DFT results

A magnesium-for-lead substitution (MgPb) in PbZrO3 (lead zirconate) (Pbam, #55) (4g Wyckoff position, first shell of 4 oxygen atoms at an average distance of 2.50 Å, atoms exchanged with pure elemental reservoirs) was studied in r²SCAN with HSE06 band edges (remark: not checked against measurements), where its defect formation energy E^f for a mid-gap Fermi level equals -2.12 eV and its favoured charge state with the Fermi energy at the middle of the band gap equals 0.00 e.

Within RPBE//r²SCAN+rVV10, the etch step (*O)SiF3 + MeOH(g) → *OH + SiF3(OCH3)(g) (MeOH breaking the last Si-O back bond; once the site has reacted with 2 HF) on amorphous SiO2 with 4.1 OH per nm² (at the Si that starts bonded to F at 1.56, F at 1.57, F at 1.57 and O at 1.60 Å, whose 1.60 Å bond breaks, 1.45 nm² cell) (remark: not checked against measurements; a better way to the gas may need less; one patch of a glass that a learned potential made; one site of one small amorphous model; the surface is metastable, as it has a lower form) is found to have a desorption energy E_des of the volatile product of 0.10 eV.

A Cl atom (in ClMoO2; bonded to Mo, and to Co of the surface) of reacted MoO2Cl2 (split into ClMoO2 (on Co) and Cl (on Co)) on bare (0001)-oriented cobalt surface (surface concentration Γ = 1.19 nm⁻²) was studied in PBEsol ΔSCF on r²SCAN+rVV10 geometries (remark: not checked against measurements; other products may be lower), where its Cl 2p3/2 XPS chemical shift referenced to Cl bonded to Mo in the free MoO2Cl2 molecule after addition of the adsorbate-free surface's work function equals -2.63 eV.

Within LAK on r²SCAN geometries, a Zn atom (bonded to 4 O; 3.71 Å from the defect) at an O vacancy (charge 0; the missing O was bonded to 3 In and 1 Zn; nearest metals In at 1.4 Å, In at 2.0 Å, In at 2.7 Å, Zn at 2.7 Å and Ga at 3.1 Å) in InGaZnO4 (amorphous, quench rate = 3 K/ps) (remark: such values missed their lab check; a learned potential made the glass; it may ionize in a larger cell) is found to have an electric quadrupole interaction constant C_Q(⁶⁷Zn) of 17.5 MHz.

Within ωB97M-V//PBE0-D3(BJ), the gas-phase reaction Al(EtCp)3 → Al(EtCp)2 + EtCp (remark: not checked against measurements) is found to have a bond dissociation enthalpy (BDE) at 298 K of 274.4 kJ mol⁻¹, a ΔG_rxn at 298 K and 1 bar of 212 kJ mol⁻¹, a ΔG_rxn at 500 K and 1 bar of 166 kJ mol⁻¹ and a ΔG_rxn at 700 K and 1 bar of 121 kJ mol⁻¹.

Hydrogen at an interstitial site (H(i)) in Si (silicon) (charge 0, spin 1/2, about D3d symmetry, nucleus: Si with 4 Si at 2.36 Å, 6.68 Å from the atom with the most spin, mean of 6 alike) was studied in r²SCAN on HSE06 geometries (remark: this charge is never the stable one; probably depends on the cell's size; rough, as it's sensitive to the k-mesh; the isotropic part lacks core polarization), where its ²⁹Si a_iso equals -7.51 MHz and its ²⁹Si dipolar hyperfine coupling T (A∥ = a_iso + 2T) equals -0.02 MHz.

The reaction B-N + NH3 → B-NH2 + H-N of one molecule with one B-N bond in non-crystalline SiBCN with 8 atom % H (represented by Si28B24N54C8H10) (one representative bond, r = 1.58 Å, attacked atom B (neighbors N ×3), leaving atom N (neighbors B ×3, Si ×1, angles to the bond 103°/106°/136°)) was studied in r²SCAN+rVV10 (remark: this method missed its lab check on reaction energies; the glass is a bond-switching model; other bonds change too; this glass's gap and easiest reactions may be those of defects), where its ΔG of reaction at 25 °C, 1 bar per gas equals 1.15 eV, its ΔG of reaction at 400 °C, 1 bar per gas equals 1.88 eV and its ΔG of reaction at 900 °C, 1 bar per gas equals 2.83 eV.

Within RPBE//r²SCAN+rVV10, Br-adsorbed Mo(110) (θ = 1.2 Br/nm², initially adsorbate-free surface) (simulation cell with a 0.84 nm² cross-section parallel to the surface) (remark: r2SCAN+rVV10 missed its lab check on level shifts) is found to have an electron work function of 4.27 eV and a shift in work function (ΔΦ) caused by the surface modification of -0.11 eV.

A calcium-for-indium substitution (CaIn) in InP (indium phosphide) (atoms exchanged with reservoirs of the pure elements) was studied in r²SCAN+rVV10 with HSE06 band edges (remark: not checked against measurements), where its defect formation energy E^f for a mid-gap Fermi level equals -0.25 eV and its favoured charge state with the Fermi energy at the middle of the band gap equals -1 e.

Within HISS, one N atom replacing one O atom in amorphous Ga-Zn oxide (Ga:Zn atomic ratio 1:5) (O site with d(O–Ga) = 1.80 Å and d(O–Zn) = 1.89, 1.98 Å in the defect-free cell) (remark: a learned potential made the glass; not checked against measurements, and a related check on crystals missed; a single hole may be bound too weakly; one site in one model) is found to have an effective two-electron correlation energy (U_eff) of 1.75 eV.

Within RPBE on r²SCAN+rVV10 geometries, single Cr atom on unsupported single-vacancy (SV) graphene, one C removed and the 3 vacancy-edge atoms exchanged for N (remark: not checked against measurements; the saddle is unconfirmed; leaving the opening costs more) is found to have an activation energy for penetration of the sheet from the site where it lands of 1.87 eV.

a (001)-oriented SrVO3/P4mm-BaTiO3/SrVO3 heterostructure with SrO-terminated electrodes under short-circuit boundary conditions (17 cation planes thick, ending in TiO2, cubic perovskite SrVO3 strained to fit the film, abrupt single-domain model, planes counted from the interface that the polarization points away from) was studied in r²SCAN+rVV10 (remark: not checked against measurements), where its layer-projected DOS at the Fermi energy, cation layer 7 equals 0.00072 per eV per cation, its layer-projected DOS at the Fermi energy, cation layer 8 equals 3.5e-05 per eV per cation, its layer-projected DOS at the Fermi energy, cation layer 9 equals 0.0047 per eV per cation, its layer-projected DOS at the Fermi energy, cation layer 10 equals 0.00019 per eV per cation, its layer-projected DOS at the Fermi energy, cation layer 11 equals 0.026 per eV per cation and its layer-projected DOS at the Fermi energy, cation layer 12 equals 0.00077 per eV per cation.

Within LDA, HfO2:La,Al (P21/c monoclinic), La on 6.25% and Al on 6.25% of cation sites, compensating vacancies on 3.12% of O sites (stress-free, Hf28La2Al2O62 SQS supercell, one configuration) (remark: not checked against measurements) is found to have a shortest pseudocubic lattice parameter of 5.053 Å, an intermediate pseudocubic lattice parameter of 5.138 Å and a largest of the three pseudocubic cell lengths of 5.219 Å.

the 180° domain wall on (10-10) in wurtzite Zn0.917Mg0.083O (the zigzag inversion boundary IDB*, one random arrangement of 216 sites) was studied in r²SCAN+rVV10, where its mean Zn bond length inside a domain equals 1.968 Å, its mean Mg bond length inside a domain equals 1.958 Å, its lav(Zn), domain wall equals 1.966 Å and its lav(Mg), domain wall equals 1.958 Å.

Within LAK on r²SCAN geometries, an In atom (neighbours O at 2.07, 2.07, 2.09 and 2.14 Å; nearest metal Zn at 3.12 Å; 2.29 Å from the defect) at an O vacancy (charge +1; the missing O was bonded to 2 In and 1 Zn; nearest metals Zn at 1.7 Å, In at 1.8 Å, In at 2.3 Å, In at 3.3 Å and Zn at 3.6 Å) in amorphous In-Zn oxide (In:Zn = 1:2) (remark: not checked against measurements; a learned potential made the glass; the isotropic part lacks core polarization; this form is never the stable one in HSE06) is found to have an isotropic hyperfine parameter a for In-115 of 8.9 MHz, a principal ¹¹⁵In hyperfine coupling constant of least magnitude of 4.7 MHz, a ¹¹⁵In HFCC (intermediate-magnitude principal component) of 5.5 MHz and a ¹¹⁵In hyperfine coupling tensor principal component (largest in magnitude) of 16.6 MHz.

a rhodium film strained to the in-plane lattice constant of bare TaC(100) was studied in r²SCAN+rVV10, where its lattice mismatch strain with respect to the film's own fcc (100) (positive for a film in tension) equals 17.6 % and its ε∥ relative to bcc (100) at the same atomic volume (+ tensile, − compressive) equals 4.7 %.